Computed values

Crystal & Space group & Theory & ΔE$_f$ [eV per atom] \\
\hline
OF (oxygen monofluoride) & C2/c, No. 15 & r²SCAN+rVV10 & -0.13 \\